Calculated properties

HSE06 on r2SCAN geometries gives a Zn atom (bonded to 5 O; 3.30 Å from the defect) at interstitial H (charge -1; as H on metal; nearest metals Zn at 1.7 Å, Zn at 1.7 Å, Zn at 1.7 Å, Zn at 3.3 Å and Zn at 3.4 Å) in indium zinc oxide (amorphous, 1 In per 5 Zn) (remark: such values missed their lab check; a learned potential made the glass; usually not the lowest form at this charge; the sign means little, as η is near 1) a ⁶⁷Zn NMR quadrupolar coupling parameter C_Q of -8.4 MHz.
LAK on r2SCAN geometries predicts that a Zn atom (bonded to 4 O; to 5 O without the defect; 2.26 Å from the defect) at an O vacancy (charge +2; the missing O was bonded to 1 Ga and 3 Zn; nearest metals Ga at 1.8 Å, Zn at 2.2 Å, Zn at 2.3 Å, Zn at 2.3 Å and Zn at 3.1 Å) in gallium zinc oxide (amorphous, 1 Ga per 2 Zn) (remark: such values missed their lab check; a learned potential made the glass) has a ⁶⁷Zn NMR quadrupolar coupling parameter C_Q of 33.6 MHz.